At the DFT (r2SCAN) level, a H_O center in monoclinic hafnium oxide (4e site, 3 Hf + 1 O neighbors, mean distance 2.19 Å) shows a Bader charge of the H atom in charge state +1 of -0.64 e and a Bader charge of the H atom in charge state -1 of -0.72 e. According to r2SCAN+rVV10, a H_Se center in hexagonal cadmium selenide has a Bader charge of the H atom in charge state +1 of -0.40 e. At the DFT (r2SCAN) level, a H_O center in rock salt magnesium oxide shows a Bader charge of the H atom in charge state +1 of -0.88 e. According to r2SCAN+rVV10, H on Sb's site in zinc-blende GaSb in F-43m has a Bader charge of the H atom in charge state +2 of -0.38 e, a Bader charge of the H atom in charge state 0 of -0.35 e and a Bader charge of the H atom in charge state -2 of -0.44 e. According to DFT-PBEsol, interstitial H in a stack of amorphous HfO₂ between TiN(001) electrodes with 5.2 extra O per nm² (embedded 3.2 Å in the electrode at interface 1, 8.6×10¹³ cm⁻²) (remark: one site in one model) has a qB(H), the net Bader charge of -0.34 e. According to DFT (r2SCAN), a Hᵢ center in tetragonal perovskite barium titanate (remark: the perfect host is probably unstable at 0 K) has a Bader charge of the H atom in charge state +1 of 0.54 e. At the DFT (r2SCAN) level, a Hᵢ center in wurtzite indium nitride in P6₃mc, No. 186 shows a Bader charge of the H atom in charge state +1 of 0.32 e. According to r2SCAN+rVV10, a H_Te center in α-arsenic telluride (4i lattice site, nearest-neighbour shell of 3 As atoms, mean separation 2.80 Å) has a Bader charge of the H atom in charge state +1 of -0.24 e and a Bader charge of the H atom in charge state -1 of -0.24 e. At the DFT (r2SCAN) level, a Hᵢ center in alpha-aluminum fluoride in R-3c, No. 167 shows a Bader charge of the H atom in charge state +1 of 0.74 e, a Bader charge of the H atom in charge state 0 of 0.03 e and a Bader charge of the H atom in charge state -1 of -0.76 e.